Computed values

We ran PET-OMat-S (machine-learned potential) on TlGaBi₂ (P3m1) and found that its shear modulus (Hill average) is 13.04 GPa, its Young's modulus (Hill average) is 34.16 GPa, its elastic constant C11 is 47.37 GPa, its elastic constant C12 is 22.75 GPa, its elastic constant C13 is 17.64 GPa and its elastic constant C33 is 58.39 GPa.
When 1T-hafnium diselenide (P3̄m1) is calculated with PET-OMAD-S+D3(BJ) (machine-learned potential), the shear modulus (Hill average) is 32.70 GPa, the Young's modulus (Hill average) is 78.38 GPa, the elastic constant C11 is 109.7 GPa, the elastic constant C12 is 22.42 GPa, the elastic constant C13 is 16.09 GPa and the elastic constant C33 is 71.19 GPa.
When Sr₆N₂BiSb (Fm3̄m) is calculated with r2SCAN meta-GGA, the shear modulus (Hill average) is 40.86 GPa, the Young's modulus (Hill average) is 95.92 GPa, the elastic constant C11 is 106.1 GPa, the elastic constant C12 is 20.45 GPa and the elastic constant C44 is 39.60 GPa.
When YGaN₂ (P3m1) is calculated with DFT (PBEsol), the shear modulus (Hill average) is 37.25 GPa, the Young's modulus (Hill average) is 101.9 GPa, the elastic constant C11 is 186.6 GPa, the elastic constant C12 is 90.56 GPa and the elastic constant C13 is 105.8 GPa.